CaMgP<sub>2</sub>Sr (No. 36)
functional: PET-OMAD-S (machine-learned potential)
E<sub>form</sub>: -1.09 eV per atom

La8AgGa2 (C2/m), (100) surface, 18.1 Å film
functional: vdW-DF2
workfunction: 2.32 eV

β-MoGe2 (I4/mmm), Pb substituting for Ge, 1 in 18
functional: r²SCAN
ΔE<sub>sub</sub>: 2.03 eV

Al<sub>3</sub>In<sub>4</sub>P<sub>6</sub>Sb (No. 1), Se substituting for P (Se<sub>P</sub>) (site 1 of 6), sublattice concentration 1/12
functional: r²SCAN
remark: doubtful
ΔE<sub>sub</sub>: 0.60 eV

TaNbSi2P2 (P4mm)
functional: PET-MAD-S 1.6 (machine-learned potential)
volume: 15.1 Å³ per atom

CSi<sub>5</sub>Sn<sub>2</sub> (No. 6)
functional: GGA-PBEsol
near-Fermi-level density of states (DOS, window half-width ≈ 0.4 eV): 0.275 states/eV per atom

Ag<sub>2</sub>HgS<sub>2</sub>Se<sub>2</sub>Sn (No. 1)
functional: r²SCAN
volume: 26.4 Å³ per atom

Cs2Pt3Se4 (Fmmm), P substituting for Se, 1 in 16
functional: r²SCAN
ΔE<sub>sub</sub>: 0.91 eV

Ga2AlN2As (P3m1), S substituting for As (next to 1 Al and 3 Ga), 25% S
functional: HISS
remark: doubtful: the cells may differ in a second way, such as a distortion that only some of them made, so their differences needn't come from the stated change
near-Fermi-level density of states (DOS, window half-width ≈ 0.4 eV): 0.077 states/eV per atom

NiCuAl2 (R3m)
functional: MACE-MPA-0 (machine-learned potential)
G<sub>Hill</sub>: 40.73 GPa
aggregate Young's modulus Y (VRH): 109.4 GPa
elastic constant C<sub>11</sub>: 155.2 GPa
elastic constant C<sub>12</sub>: 94.81 GPa
elastic constant C<sub>13</sub>: 81.55 GPa
elastic constant C<sub>33</sub>: 228.5 GPa

Fe<sub>4</sub>GaZn (110) (No. 12), slab thickness = 7.0 Å
functional: GGA-PBEsol
surface energy per unit area: 1.58 J/m²

CaMgY<sub>2</sub> (110) (No. 123), slab thickness = 5.3 Å
functional: r²SCAN
near-Fermi-level density of states (DOS, window half-width ≈ 0.2 eV): 1.082 states/eV per atom

Ni<sub>4</sub>Pt<sub>3</sub> (No. 71)
functional: r²SCAN
E<sub>form</sub>: -0.11 eV per atom

ScSiZr (No. 189), neutral Sc-on-Si antisite defect (Sc<sub>Si</sub>) (next to 6 Sc and 3 Zr), supercell size: 27 atoms, reference: pure elements
functional: LDA
remark: doubtful: it includes the strain energy of another functional's geometry
energy of formation: 3.07 eV

Fe<sub>3</sub>Ni (0001) (No. 166), slab thickness = 4.8 Å
functional: HISS
near-Fermi-level density of states (DOS, window half-width ≈ 0.2 eV): 0.214 states/eV per atom
spin polarization P close to the Fermi level: 42.28 %
maximum local spin moment: 3.325 μ_B

Ge<sub>2</sub>Si<sub>3</sub>Sn (No. 8), N substituting for Ge (N<sub>Ge</sub>) (next to 1 Ge, 1 Si and 2 Sn), sublattice concentration 1/12
functional: r²SCAN
unit-cell parameter a: 13.22 Å
b-axis length: 3.968 Å
cell length c: 5.677 Å
⟨d<sub>NN</sub>⟩ (dopant site, 4-fold coordination): 2.167 Å
ΔV<sub>atom</sub>/V<sub>atom</sub>: -3.189 %

NSSc<sub>2</sub> (No. 194)
functional: optPBE-vdW
near-Fermi-level density of states (DOS, window half-width ≈ 0.2 eV): 0.415 states/eV per atom

Hf<sub>3</sub>Si<sub>2</sub> (100) (No. 127), slab thickness = 17.4 Å
functional: r²SCAN
surface energy per unit area: 2.48 J/m²

wolframite InO<sub>4</sub>Ta (No. 13), Ni substituting for In (Ni<sub>In</sub>), sublattice concentration 1/4
functional: optB88-vdW
remark: doubtful
theoretical largest energy gap near the Fermi level: 1.903 eV

Al<sub>3</sub>Ir (001) (No. 63), slab thickness = 16.9 Å
functional: GGA-PBEsol
near-Fermi-level density of states (DOS, window half-width ≈ 0.2 eV): 0.319 states/eV per atom

Au<sub>3</sub>InSb<sub>2</sub> (110) (No. 139), slab thickness = 11.2 Å
functional: GGA-PBEsol
workfunction: 4.60 eV

Nb4AlC2P (P-6m2), (11-20) surface, 4.8 Å film
functional: HSE06
workfunction: 3.93 eV

ScGaIn2N4 (Pm)
functional: LDA
remark: doubtful: it includes the strain energy of another functional's geometry
E<sub>form</sub>: -0.72 eV per atom

LaO<sub>4</sub>V (100) (No. 125), slab thickness = 5.7 Å
functional: LDA
remark: doubtful: it includes the strain energy of another functional's geometry
surface energy per unit area: 0.68 J/m²

Sc6As4SeS (C2)
functional: HSE06
near-Fermi-level density of states (DOS, window half-width ≈ 0.4 eV): 0.256 states/eV per atom

As<sub>2</sub>PTe<sub>3</sub>Y<sub>6</sub> (No. 2), neutral Y vacancy (V<sub>Y</sub>) (next to 2 As, 1 P and 3 Te), 36-atom simulation cell
functional: LDA
near-Fermi-level density of states (DOS, window half-width ≈ 0.4 eV): 0.320 states/eV per atom

Cd<sub>2</sub>PoS (No. 122)
functional: r²SCAN
unit-cell parameter a: 6.347 Å
cell length c: 12.43 Å

BiCu<sub>3</sub>Sn<sub>2</sub> (No. 194), Ge substituting for Sn (Ge<sub>Sn</sub>), sublattice concentration 1/12
functional: GGA-PBEsol
ΔE<sub>sub</sub>: 0.40 eV

MgSe<sub>2</sub>Zn (No. 65)
functional: HSE06
unit-cell parameter a: 9.889 Å
b-axis length: 10.12 Å
cell length c: 4.143 Å
theoretical density: 3.968 g/cm³
average nearest-neighbour interatomic distance: 2.492 Å
average distance between Mg and its 4 nearest neighbours: 2.567 Å

LaOS (110) (No. 64), slab thickness = 8.0 Å
functional: r²SCAN
average nearest-neighbour interatomic distance: 2.196 Å
extent of the slab's atomic coordinates along the surface normal: 7.224 Å
minimum interatomic distance: 2.087 Å

Pt<sub>3</sub>Ti<sub>4</sub> (No. 148), Hf substituting for Ti (Hf<sub>Ti</sub>) (site 2 of 3), sublattice concentration 1/16
functional: GGA-PBEsol
near-Fermi-level density of states (DOS, window half-width ≈ 0.4 eV): 1.074 states/eV per atom

AuIn<sub>5</sub>La (No. 123), Cd substituting for In (Cd<sub>In</sub>) (12-fold site), sublattice concentration 1/20
functional: SG4
remark: doubtful: it includes the strain energy of another functional's geometry
ΔE<sub>sub</sub>: 0.10 eV